[harmonic transition-state theory on r2SCAN+rVV10//rev-vdW-DF2] CCHCHCHCC* dissociation to CHCHCHC* + C2* on Si-terminated WSi2(112) (tetragonal phase) (remark: the same calculation in rev-vdW-DF2 missed its lab check on barriers): decadic logarithm of the forward rate coefficient in s⁻¹ at 200 °C = -6.4, decadic logarithm of the forward rate coefficient in s⁻¹ at 300 °C = -2.9, decadic logarithm of the forward rate coefficient in s⁻¹ at 400 °C = -0.5, log10 of the backward rate constant in site⁻¹ s⁻¹ at 300 °C and unit coverages = 3.3
[harmonic transition-state theory on r2SCAN+rVV10//rev-vdW-DF2] Ru(c-CH2CHCHCHCHCH)* → Ru* + c-CH2CHCHCHCHCH* on Ru(10-15) (remark: the same calculation in rev-vdW-DF2 missed its lab check on barriers; DFT didn't follow the whole path): decadic logarithm of the forward rate coefficient in s⁻¹ at 200 °C = 0.2, decadic logarithm of the forward rate coefficient in s⁻¹ at 300 °C = 2.4, decadic logarithm of the forward rate coefficient in s⁻¹ at 400 °C = 3.9, log10 of the backward rate constant in site⁻¹ s⁻¹ at 300 °C and unit coverages = 2.1
[harmonic transition-state theory on optB88-vdW//rev-vdW-DF2] Zn(C2H5)* + MoO2F2* → Zn(C2H5)F* + MoO2F* on Mo(110) (remark: the same calculation in rev-vdW-DF2 missed its lab check on barriers; only an estimate, as no saddle converged): lg(k_f/s⁻¹) at 200 °C, site-normalised, unit coverages = 8.6, lg(k_f/s⁻¹) at 300 °C, site-normalised, unit coverages = 9.4, lg(k_f/s⁻¹) at 400 °C, site-normalised, unit coverages = 10.0, log10 of the backward rate constant in site⁻¹ s⁻¹ at 300 °C and unit coverages = 11.4
[harmonic transition-state theory on r2SCAN+rVV10//rev-vdW-DF2] reaction W(N(CH3)2)* + H* → W* + HN(CH3)2* on W(110) (remark: the same calculation in rev-vdW-DF2 missed its lab check on barriers; the saddle is only one stage's, and another may be higher; DFT didn't follow the whole path): lg(k_f/s⁻¹) at 200 °C, site-normalised, unit coverages = -1.7, lg(k_f/s⁻¹) at 300 °C, site-normalised, unit coverages = 1.0, lg(k_f/s⁻¹) at 400 °C, site-normalised, unit coverages = 2.9, log10 of the backward rate constant in site⁻¹ s⁻¹ at 300 °C and unit coverages = 8.0
[harmonic transition-state theory on rev-vdW-DF2] reaction MoCl* → Mo* + Cl* on Si-terminated tetragonal MoSi2(112) precovered with 7.3 Si per nm², periodic surface cell of 1.24 square nanometres (remark: this method missed its lab check on clean surfaces' barriers; the surface itself rearranges; the layer rearranges into a higher form than its reference, and a lower one may exist; the saddle has no imaginary mode on a rigid slab; the search may have missed a lower arrangement of the layer): decadic logarithm of the forward rate coefficient in s⁻¹ at 200 °C = 9.2, decadic logarithm of the forward rate coefficient in s⁻¹ at 300 °C = 9.7, decadic logarithm of the forward rate coefficient in s⁻¹ at 400 °C = 10.1
[harmonic transition-state theory on RPBE//rev-vdW-DF2] dissociation of adsorbed C2H2 into CHC* and H* on Si-terminated CoSi2(111): decadic logarithm of the forward rate coefficient in s⁻¹ at 200 °C = -4.2, decadic logarithm of the forward rate coefficient in s⁻¹ at 300 °C = -1.1, decadic logarithm of the forward rate coefficient in s⁻¹ at 400 °C = 1.0, log10 of the backward rate constant in site⁻¹ s⁻¹ at 300 °C and unit coverages = 5.0, base-10 logarithm of the reactive sticking coefficient at 300 °C = -2.9
[harmonic transition-state theory on r2SCAN+rVV10//rev-vdW-DF2] breakdown of CF3C(O)2CHC(O)O already adsorbed on copper (111) into CF3C(O)O* and CHC(O)O* (remark: the same calculation in rev-vdW-DF2 missed its lab check on barriers): decadic logarithm of the forward rate coefficient in s⁻¹ at 200 °C = 6.0, decadic logarithm of the forward rate coefficient in s⁻¹ at 300 °C = 7.4, decadic logarithm of the forward rate coefficient in s⁻¹ at 400 °C = 8.4, log10 of the backward rate constant in site⁻¹ s⁻¹ at 300 °C and unit coverages = 3.3
[harmonic transition-state theory on RPBE//rev-vdW-DF2] dissociation of adsorbed CH3N into CH3* and N* on Si-terminated Mo5Si3(110): decadic logarithm of the forward rate coefficient in s⁻¹ at 200 °C = -10.0, decadic logarithm of the forward rate coefficient in s⁻¹ at 300 °C = -5.9, decadic logarithm of the forward rate coefficient in s⁻¹ at 400 °C = -3.0, log10 of the backward rate constant in site⁻¹ s⁻¹ at 300 °C and unit coverages = -4.9
[harmonic transition-state theory on rev-vdW-DF2] decomposition of surface-bound CCHCHCHCO to surface-bound CCHCHCHC and O on Rh(111) already carrying 7.9 O adatoms per nm², periodic surface cell of 1.01 square nanometres (remark: this method missed its lab check on clean surfaces' barriers; the layer rearranges into a higher form than its reference, and a lower one may exist; the barrier may be too high, as the path starts above the reactants' lowest state; the search may have missed a lower arrangement of the layer): decadic logarithm of the forward rate coefficient in s⁻¹ at 200 °C = -8.2, decadic logarithm of the forward rate coefficient in s⁻¹ at 300 °C = -4.4, decadic logarithm of the forward rate coefficient in s⁻¹ at 400 °C = -1.8, log10 of the backward rate constant in site⁻¹ s⁻¹ at 300 °C and unit coverages = 1.7
[harmonic transition-state theory on r2SCAN+rVV10//rev-vdW-DF2] the reaction Ir(Me-amd)(CO)* → Ir(Me-amd)* + CO* on Ir(111), Me-amd: N,N'-dimethylacetamidinate (remark: the same calculation in rev-vdW-DF2 missed its lab check on barriers): decadic logarithm of the forward rate coefficient in s⁻¹ at 200 °C = 7.8, decadic logarithm of the forward rate coefficient in s⁻¹ at 300 °C = 9.1, decadic logarithm of the forward rate coefficient in s⁻¹ at 400 °C = 10.0, log10 of the backward rate constant in site⁻¹ s⁻¹ at 300 °C and unit coverages = 7.7
[harmonic transition-state theory on r2SCAN+rVV10//rev-vdW-DF2] SiHI2* ⟶ SiHI* + I* at the Si-terminated (011) facet of PtSi (lattice constants b < a < c) (remark: the same calculation in rev-vdW-DF2 missed its lab check on barriers; the saddle has no imaginary mode on a rigid slab): decadic logarithm of the forward rate coefficient in s⁻¹ at 200 °C = 10.3, decadic logarithm of the forward rate coefficient in s⁻¹ at 300 °C = 10.6, decadic logarithm of the forward rate coefficient in s⁻¹ at 400 °C = 10.9, log10 of the backward rate constant in site⁻¹ s⁻¹ at 300 °C and unit coverages = 6.8
[harmonic transition-state theory on r2SCAN+rVV10//rev-vdW-DF2] reaction NH* → H* + N* on Si/Ti-terminated C54-TiSi2(131) (axes a < b < c) (remark: the same calculation in rev-vdW-DF2 missed its lab check on barriers): decadic logarithm of the forward rate coefficient in s⁻¹ at 200 °C = -4.0, decadic logarithm of the forward rate coefficient in s⁻¹ at 300 °C = -1.0, decadic logarithm of the forward rate coefficient in s⁻¹ at 400 °C = 1.1, log10 of the backward rate constant in site⁻¹ s⁻¹ at 300 °C and unit coverages = 0.8